Q: What does r2SCAN+D3(BJ)-ATM give for C substituting for N (next to 1 Hf, 1 Ti and 4 Zr) in HfZr2Ti2N5 [Cm] (1 in 15) (remark: doubtful: it includes the strain energy of another functional's geometry)?
A: The substitution energy is 1.68 eV.